Calculated properties

Al4 As3 Sb1 (Pmm2) (at 1.5 GPa) was studied in r²SCAN, where its first-shell Sb bond distance (max.) equals 2.623 angstrom and its ΔV/V equals -2.030 %.
Al1 B2 Ga1 Sb4 (Pmm2) (+1% biaxial strain in the (001) plane) was studied in r²SCAN, where its first-shell Sb bond distance (max.) equals 2.615 angstrom and its strain component in the direction normal to (001) equals -0.681 %.
Al1 As1 Ga1 Sb1 (Pmc21) (+1% biaxial strain in the (100) plane) was studied in HSE, where its first-shell Sb bond distance (max.) equals 2.671 angstrom and its strain component in the direction normal to (100) equals -0.545 %.
Within HSE, Al2 As3 Ga2 Sb1 (Cmm2) (+1% uniaxial strain along [010]) is found to have a first-shell Sb bond distance (max.) of 2.612 angstrom and an average lateral strain of -0.233 %.
Within r²SCAN, CdIn2GeSbAs3 (Cm) (+1.5% uniaxial strain along [010]) is found to have a first-shell Sb bond distance (max.) of 2.808 angstrom and an average lateral strain of -0.436 %.
Within r²SCAN+D3(BJ), Sb2 Se5 Si2 Te1 (P1) (at 3 GPa) is found to have a first-shell Sb bond distance (max.) of 3.003 angstrom and a ΔV/V of -8.342 %.
Bi1 Sb1 Se2 Te1 (P21/m) (at 3 GPa) was studied in r²SCAN+D3(BJ), where its first-shell Sb bond distance (max.) equals 2.751 angstrom and its ΔV/V equals -7.148 %.
As1 B3 P1 Sb1 (Cm) (+0.8% uniaxial strain along [100]) was studied in r²SCAN, where its first-shell Sb bond distance (max.) equals 2.289 angstrom and its average lateral strain equals -0.084 %.
Al3 In1 P3 Sb1 (Pmm2) (-1.5% biaxial strain in the (001) plane) was studied in HSE, where its first-shell Sb bond distance (max.) equals 2.597 angstrom and its strain component in the direction normal to (001) equals 1.488 %.
As1 In4 Sb3 (Pmm2) (-2% biaxial strain in the (001) plane) was studied in r²SCAN, where its first-shell Sb bond distance (max.) equals 2.831 angstrom and its strain component in the direction normal to (001) equals 2.102 %.
antimonselite (Sb2Se3) (+2% uniaxial strain along [001]) was studied in HSE06+D3, where its first-shell Sb bond distance (max.) equals 2.958 angstrom and its average lateral strain equals -0.606 %.
Al1 Ga2 P2 Sb1 (Cm) (-2% biaxial strain in the (100) plane) was studied in r²SCAN, where its first-shell Sb bond distance (max.) equals 2.642 angstrom.
Al1 Ga2 Mo3 Sb3 (Fmm2) (-0.8% biaxial strain in the (100) plane) was studied in r²SCAN, where its first-shell Sb bond distance (max.) equals 2.889 angstrom and its strain component in the direction normal to (100) equals 0.308 %.